Simulation summary

compound; symmetry; case; method; result
C4H14MnN8O6; P-1; -; r2SCAN+rVV10; total magnetic moment per atom 0.15 μB per atom
alpha-strontium carbodiimide; -; hole carriers; HSE06+SOC; "thermopower S with 1e+18 carriers/cm³ at 600 K 730 μV/K; thermopower S with 1e+19 carriers/cm³ at 600 K 532 μV/K; thermopower S with 1e+20 carriers/cm³ at 600 K 338 μV/K; thermopower S with 1e+21 carriers/cm³ at 600 K 176 μV/K"
O11 Pr2 Te4; C2/c; T/K = 600; DFT (r2SCAN); "v_median of heat carriers along the axis of largest κ 2.0 km/s; median τ of heat-carrying phonons along the κ_max direction 4.5 ps"
SrCoF5; C2/c; -; r2SCAN+U; mean atomic volume 15.8 Å³ per atom